{"formula": "H2O on Si-terminated tetragonal MoSi2(112) with 12.1 preadsorbed O atoms per nm²", "case": "1.24 nm² cell", "xc": "rev-vdW-DF2", "remark": "the surface itself rearranges; the layer has a lower arrangement that the search missed; may include a further rebuilding of the surface", "net QTAIM charge on the adsorbate [e]": -0.01, "ΔΦ (after minus before adsorption) [eV]": -0.50, "highest harmonic wavenumber of the adsorbate [cm⁻¹]": 3584}
{"formula": "the aqueous equilibrium [Co(H2O)6]²⁺ + NH2OH ⇌ [Co(NH2OH)(H2O)5]²⁺ + H2O", "case": "ligand, in any protonation state: hydroxylamine", "xc": "PBE0-D3(BJ)/SMD//B3LYP-D4 with no outer waters", "remark": "the same calculation in ωB97M-V/SMD missed its lab check; the method's mean absolute error on like measurements is 8.8 log units", "log stability constant (log₁₀ K) at 25 °C": 1.7}
{"formula": "bare W(110)", "case": "reaction Ru(tmm)(CO)3 → Ru(CO)3* + tmm* (Ru(tmm)(CO)3 = tricarbonyl(trimethylenemethane)ruthenium), 1.13 nm² cell", "xc": "rev-vdW-DF2//r2SCAN+rVV10", "remark": "not checked against measurements", "ΔE, separated reactants → adsorbed products, annealed surface [eV]": -5.56}
{"formula": "O impurity in a Σ3(110) twist boundary of BCC Mo", "case": "1.19 solute atoms per nm²", "xc": "RPBE", "remark": "the same calculation in r2SCAN missed its lab check", "segregation energy at the most favorable segregation site, referenced to the lowest-energy bulk Mo site (negative means segregation is favorable) [eV]": -1.27}
{"formula": "amorphous In-Ga-Zn-O (In:Ga:Zn = 4:1:1)", "case": "O atom (bonded to 2 In and 1 Zn; 3.66 Å from the defect) at interstitial H (charge -1; as a hydroxyl; nearest metals Ga at 2.4 Å, In at 2.6 Å, In at 2.7 Å, In at 2.8 Å and In at 3.2 Å)", "xc": "LAK on r2SCAN geometries", "remark": "such values missed their lab check; a learned potential made the glass; metals trap two of the electrons, and in HSE06 such forms are almost never as stable as charge +1; includes a lasting rearrangement of the glass", "¹⁷O quadrupole coupling C_Q (eQV_zz/h) [MHz]": 3.53}
{"formula": "a-InGaZnO4 (cooling rate 270 K/ps)", "case": "O atom (bonded to 2 Ga and 1 Zn; 3.15 Å from the defect) at an O vacancy holding one H (charge -1; as H on metal; the missing O was bonded to 1 In and 3 Zn; nearest metals In at 1.6 Å, In at 1.8 Å, Zn at 2.0 Å, Zn at 3.6 Å and In at 3.9 Å)", "xc": "r²SCAN", "remark": "such values missed their lab check; a learned potential made the glass; metals trap two of the electrons, and in HSE06 such forms are almost never as stable as charge +1; includes a lasting rearrangement of the glass", "¹⁷O quadrupole coupling C_Q (eQV_zz/h) [MHz]": 5.60, "quadrupolar asymmetry parameter ηQ": 0.63}
{"formula": "gas-phase dissociative ionization e⁻ + GaMe2(O2CH) → GaMe2 + O2CH⁺ (rearranged) + 2 e⁻", "xc": "CCSD(T)//ωB97X-D3(BJ)", "remark": "not checked against measurements", "Eth (thermochemical, 0 K) [eV]": 12.71}
{"formula": "amorphous indium zinc oxide with an atomic In:Zn ratio of 1:2", "case": "Zn atom (bonded to 4 O; 3.58 Å from the defect) at interstitial H (charge +1; as a hydroxyl; nearest metals Zn at 2.5 Å, Zn at 2.6 Å, In at 2.6 Å, In at 2.6 Å and Zn at 2.8 Å)", "xc": "LAK on r2SCAN geometries", "remark": "such values missed their lab check; a learned potential made the glass", "zinc-67 quadrupolar coupling C_Q [MHz]": 19.6}
{"formula": "the gas-phase dissociation BF(NH3)⁺ → B(NH3) + F⁺", "xc": "ωB97M-V//ωB97X-D3(BJ)", "remark": "not checked against measurements", "dissociation energy (T = 0 K) [eV]": 17.60}
{"formula": "splitting of a free HfCl(OH)2 molecule into neutral Hf(OH)2 and Cl fragments", "xc": "CCSD(T)//ωB97X-D3(BJ)", "remark": "not checked against measurements", "BDE at 0 K [eV]": 4.98}
{"formula": "Nb + Tl system (two neutral atoms in free space)", "case": "lowest electronic state found, positive if the Tl end is positive", "xc": "scalar-relativistic r2SCAN", "μ(R = 1.4 Å) [D]": -2.30, "μ(R = 1.5 Å) [D]": -2.22, "μ(R = 1.6 Å) [D]": -2.07, "μ(R = 1.8 Å) [D]": -1.58, "μ(R = 2 Å) [D]": -0.66, "μ(R = 2.2 Å) [D]": -0.87}
{"formula": "Al(CH3)2Cl on Al/Ni-terminated NiAl(110) with 8.5 preadsorbed CO per nm²", "case": "0.94 nm² cell", "xc": "optB88-vdW//rev-vdW-DF2", "remark": "the same calculation in rev-vdW-DF2 missed its lab check on clean surfaces; it binds differently on the clean surface", "shift in adsorption energy vs. the clean surface (positive if weaker) [eV]": 0.45}
{"formula": "BN", "sg": "F-43m", "case": "C interstitial", "xc": "r2SCAN with HSE06 band edges", "remark": "a lower state may be missing; such peaks were too low in GaN", "PL band maximum ħω_max for radiative capture of a CBM electron in charge state +1 [eV]": 2.56}
{"formula": "the aqueous conversion of [Cu(CH3O3S)(H2O)3] (tetrahedral, singlet, ligand bound by 1 sulfuryl O) to [Cu(CH3O3S)(H2O)2] (T-shaped, singlet, ligand bound by 1 sulfuryl O)", "case": "balanced by liquid water; ligand, in any protonation state: methanesulfonate", "xc": "ωB97M-V/SMD//B3LYP-D4 with 12 explicit outer waters and a learned potential's vibrations", "remark": "not checked against measurements; unsure by about 10 kJ/mol", "standard Gibbs energy change (ΔG°, 25 °C) [kJ mol⁻¹]": 14.0}
{"formula": "0°-aligned heterobilayer with a MoS2 bottom layer, a WS2 top layer and the stacking sequence AbA CaC", "case": "sites lettered from the bottom, anions in capitals, strained to a common lattice, in an applied vertical field D/ε0, positive upward, atoms held fixed", "xc": "LDA", "remark": "not checked against measurements", "out-of-plane electronic polarizability per unit area divided by ε_0 (slope of potential step vs. field) [Å]": 10.34}
{"formula": "reaction Al(CH3CH(CH2)CH3)(dmap)* → Al(dmap)* + CH3CH(CH2)CH3* on Al-terminated θ-CuAl2(001)", "case": "dmap: 1-dimethylamino-2-propoxide", "xc": "harmonic transition-state theory on rev-vdW-DF2", "remark": "this method missed its lab check on barriers", "log10 of the forward rate constant in s⁻¹ at 200 °C": 6.1, "log10 of the forward rate constant in s⁻¹ at 300 °C": 7.3, "log10 of the forward rate constant in s⁻¹ at 400 °C": 8.1, "log10 of the reverse rate coefficient in s⁻¹ per surface site at 300 °C, for unit coverages of the reacting species": 9.3}
{"formula": "V + Ga system (two neutral atoms in free space)", "case": "lowest electronic state found, relative to the separate atoms", "xc": "scalar-relativistic Hartree-Fock", "remark": "not checked against measurements", "interaction energy at a separation of 0.6 Å [eV]": 643.5, "interaction energy at a separation of 0.7 Å [eV]": 377.7, "interaction energy at a separation of 0.8 Å [eV]": 237.3, "interaction energy at a separation of 0.9 Å [eV]": 154.2, "interaction energy at a separation of 1 Å [eV]": 100.8, "interaction energy at a separation of 1.1 Å [eV]": 65.65}
{"formula": "CaMgSi2O6 glass", "case": "reaction Si-O + H2O → Si-OH + H-O of one molecule with one Si-O bond, mean over 3 typical bonds", "xc": "PBE0-D3(BJ) on r2SCAN+rVV10 geometries", "remark": "barely checked against measurements; a learned potential made the glass; probably about 0.2 eV too low, to judge by coupled cluster on molecules; the search is unsure in glasses with a metal; at some sites the attacked bond doesn't fully break; at some sites a higher saddle may lie on the way; at some sites it includes a lasting rearrangement of the glass", "reaction barrier measured from the free molecule and the empty glass [eV]": 1.22}
{"formula": "tantalum atom replacing molybdenum next to a missing selenium atom in a free-standing 2H-MoSe2 monolayer", "xc": "r2SCAN+rVV10", "remark": "such values missed their lab check", "acceptor level (0/-1) above Ev [eV]": 0.46, "acceptor level (0/-1) below Ec [eV]": 1.11, "vacuum-aligned ε(0/-1) [eV]": -5.12, "double acceptor level (-1/-2) above Ev [eV]": 2.21, "double acceptor level (-1/-2) below Ec [eV]": -0.64, "vacuum-aligned ε(-1/-2) [eV]": -3.37}
{"formula": "gaseous Hf(EtCp)(NMe2)3", "case": "name: tris(dimethylamido)(ethylcyclopentadienyl)hafnium", "xc": "ωB97X-D3(BJ)", "smallest N–Hf–N valence angle [degrees]": 102, "largest ∠N–Hf–N [degrees]": 105}
{"formula": "gas-phase ion-pair formation e⁻ + Ir(acac)(CO) → Ir(CO)⁺ + acac⁻ + e⁻", "case": "acac: acetylacetonato", "xc": "PBE0-D3(BJ)//ωB97X-D3(BJ)", "remark": "not checked against measurements", "Eth (thermochemical, 0 K) [eV]": 9.46}
{"formula": "a free-standing (01-12) film of 8 cation layers cut from α (corundum, R-3c) Al2O3", "case": "indexed on a 4.8 × 4.8 × 13.0 Å cell, in-plane lattice relaxed, with areas as cut, bare", "xc": "r2SCAN+rVV10", "remark": "not checked against measurements; the k-mesh can miss a band edge", "bulk-referenced electron affinity (average of the two surfaces) [eV]": 0.09}
{"formula": "the gas-phase dissociation GeCl2Br2⁻ → GeClBr2 + Cl⁻", "xc": "ωB97M-V//ωB97X-D3(BJ)", "remark": "not checked against measurements", "dissociation energy (T = 0 K) [eV]": 2.28}
{"formula": "gaseous acetic acid (AcOH)", "case": "C atom (bonded to 3 H and C), isolated molecule", "xc": "PBEsol ΔSCF on r2SCAN+rVV10 geometries", "EB(C 1s) (E_vac = 0, calibrated to one experimental line) [eV]": 291.56, "C 1s XPS peak shift in binding energy, referenced to C with 4 bonded H neighbours in CH4 vapour [eV]": 0.72}
{"formula": "amorphous In-Ga-Zn-O (In:Ga:Zn = 5:1:3)", "case": "In atom (bonded to 5 O and 2 H; to 5 O without the defect; 2.26 Å from the defect) at an O vacancy holding two H (charge 0; as two H on metals; the missing O was bonded to 3 In and 1 Ga; nearest metals Ga at 1.9 Å, In at 2.3 Å, In at 2.3 Å, In at 2.4 Å and In at 3.5 Å)", "xc": "HSE06 on r2SCAN geometries", "remark": "such values missed their lab check, which had only other elements; a learned potential made the glass", "quadrupole coupling constant C_Q of ¹¹⁵In [MHz]": -306}
{"formula": "perovskite superlattice with SrTiO3 and BaTiO3 layered parallel to the (110) plane", "case": "1 and 3 cation planes in turn, stress-free, space group Pm, pseudocubic axes a ≤ b", "xc": "LDA", "remark": "the same calculation in r2SCAN+rVV10 missed its lab check; the cell is polar, so this may be a frozen ferroelectric's response; omits the quantum motion that keeps real SrTiO3 non-polar", "ω_soft (E ∥ a) [cm⁻¹]": 118, "soft-mode wavenumber along b [cm⁻¹]": 118, "ω_soft (E ∥ c) [cm⁻¹]": 83, "fraction of the a-axis ionic permittivity due to the soft mode": 0.11, "b-axis soft-mode contribution normalized to the b-axis ionic dielectric constant": 0.11, "soft-mode dielectric strength normalised to the sum over all polar phonons (E ∥ c)": 0.15}
{"formula": "the reaction CH3NHCHCH2* → CH3NHCHCH* + H* on Co/Si-terminated CoSi(100)", "xc": "harmonic transition-state theory on RPBE//rev-vdW-DF2", "log10 of the forward rate constant in s⁻¹ at 200 °C": 7.0, "log10 of the forward rate constant in s⁻¹ at 300 °C": 8.3, "log10 of the forward rate constant in s⁻¹ at 400 °C": 9.2, "log10 of the reverse rate coefficient in s⁻¹ per surface site at 300 °C, for unit coverages of the reacting species": 9.3, "log10 of the fraction of gas-phase collisions with the surface that lead to reaction at 300 °C": -4.7}
{"formula": "gas-phase metathesis of SiH3N(CH3)2 with Al(CH3)3 yielding SiH2(CH3)(N(CH3)2) and AlH(CH3)2", "xc": "r2SCAN-D4//ωB97X-D3(BJ)", "remark": "not checked against measurements", "ΔrH(298 K) [kJ mol⁻¹]": -1.9}
{"formula": "near-interface Ge dangling bond with two Si and one Ge back-bonds at SiO2 on strain-relaxed Si0.75Ge0.25(001)", "case": "1.4 Å into the Si0.75Ge0.25 from interface 1, total charge 0, reaction: Ge• + H2 → Ge-H + H", "xc": "LC-ωPBE + transition-state theory with a kT/h prefactor", "remark": "one path at one site in one model; the released atom ends up bonded, not free; an end point may not be fully relaxed; the same calculation in HSE06 missed its lab check", "zero-point-corrected log10 of the reverse reaction rate in s⁻¹ at 125 °C": 4.0, "zero-point-corrected log10 of the reverse reaction rate in s⁻¹ at 400 °C": 7.9}
{"formula": "RuAl", "sg": "Pm-3m", "case": "step along [1-10] on the (110) surface, unreconstructed, one layer high, from the vicinal (3 3 -1) surface with terraces 8.9 Å wide, lowest-energy edge termination in PBEsol at midway chemical potentials, whose least coordinated atom is Al with 7 neighbours, with 0.5 more Al atoms per period than the crystal and its terraces would have", "xc": "RPBE on rescaled PBEsol geometries", "remark": "the same calculation in r2SCAN+rVV10 missed its lab check; not converged with the slab's thickness or the k-mesh", "step formation energy per period at chemical potentials midway between the elemental limits [meV]": 172, "step energy per unit length at chemical potentials midway between the pure-element limits [meV/Å]": 40.3, "step energy per repeat unit under Ru-rich conditions (Δμ_Ru = 0 relative to elemental Ru) [meV]": 487, "step energy per repeat unit under Al-rich conditions (Δμ_Al = 0 relative to elemental Al) [meV]": -143}
{"formula": "diamond (C)", "case": "substitutional Sb, charge +1, no free-carrier scattering, 1e20 defects/cm³", "xc": "r2SCAN + T-matrix and Boltzmann transport", "remark": "this method missed its lab check on dopants that give free carriers", "average phonon-defect scattering rate at 4 THz [ns⁻¹]": 8.7, "average phonon-defect scattering rate at 6 THz [ns⁻¹]": 480, "average phonon-defect scattering rate at 8 THz [ns⁻¹]": 290, "average phonon-defect scattering rate at 12 THz [ns⁻¹]": 76, "average phonon-defect scattering rate at 16 THz [ns⁻¹]": 110, "average phonon-defect scattering rate at 24 THz [ns⁻¹]": 110}
{"formula": "reaction AlH(N(CH3)2)2* → AlH(N(CH3)2)* + N(CH3)2* on Al-terminated Al3Ta(110)", "xc": "r2SCAN+rVV10//rev-vdW-DF2", "remark": "this method puts whole depositions too far uphill", "energy change of the surface reaction, each species adsorbed on its own [eV]": 0.60}